InGaZnO₄ (R3m) containing 3.1×10²¹ cm⁻³ of Sb_Ga defects (25% of Ga sites) (gallium and zinc occupying different crystal layers, neutral dopant superlattice, r2SCAN cell parameters of the undoped host, SOC excluded) was studied in r2SCAN meta-GGA (remark: not checked against measurements), where its mean energy of the Sb p level in the conduction band (above the valence band edge) equals 4.68 eV, its bottom of the Sb p level in the conduction band (above the valence band edge) equals 3.92 eV, its top of the Sb p level in the conduction band (above the valence band edge) equals 5.25 eV, its filling of the Sb p level in the conduction band equals 0.0 % and its share on Sb of the Sb p level in the conduction band equals 39 %.